Calculated properties

LaSeF(10-10) on YSF(10-10) was studied in r²SCAN+rVV10, where its separation work equals 0.712 J/m2, its shortest nearest-neighbor distance across the interface equals 2.22 Å and its interface dipole equals -0.550 eV.
TiO2(100) [P42/mnm] with a ZrSe3(001) overlayer was studied in r²SCAN+rVV10 with HSE06 band edges, where its ΔEv (ZrSe3 relative to TiO2) equals 2.37 eV and its ΔEc (ZrSe3 relative to TiO2) equals -0.0556 eV.
Rh on ZnSe(110) was studied in r²SCAN with HSE06 band edges (remark: this method failed a lab check: a barrier's change between two contacts on one III–V crystal; this method failed a lab check: a barrier's change between two nitrides or other such compounds on Si or Ge), where its electron injection barrier equals 0.936 eV and its hole injection barrier equals 1.35 eV.
Be(10-11) on InGaP2(100) [zincblende (110)], lattice match 3 was studied in r²SCAN+rVV10, where its shortest nearest-neighbor distance across the interface equals 2.17 Å and its interface dipole equals 0.698 eV.
Within r²SCAN+rVV10 with HSE06 band edges, R-3m NaTmS2(10-14) on Pm-3m KMgF3(100) (remark: 4f levels left out) is found to have a ΔEv (NaTmS2 relative to KMgF3) of 4.40 eV and a ΔEc (NaTmS2 relative to KMgF3) of -2.23 eV.
Within r²SCAN+rVV10 with HSE06 band edges, MgB7(011) with a trigonal GeO2(10-10) overlayer is found to have a ΔEv (GeO2 relative to MgB7) of -3.50 eV and a ΔEc (GeO2 relative to MgB7) of -0.219 eV.
the SiGe(110)–ZrSi interface was studied in r²SCAN with HSE06 band edges, where its electron injection barrier equals 0.530 eV and its hole injection barrier equals 0.505 eV.
MoSTe/Mo0.75W0.25Te2 bilayer was studied in r²SCAN+rVV10 with HSE06 band edges (remark: this method failed a lab check: barrier for holes), where its ΔEv (Mo0.75W0.25Te2 relative to MoSTe) equals -0.217 eV.